First-principles data

KGeNbO5 [P-1] by r2SCAN -> V/N 14 Å3/atom
Ni3Zn2Ge4 [P-3m1], (0001) surface, sites: 2 by RPA, on RPBE's structures -> RPA adsorption energy of CO -0.39 eV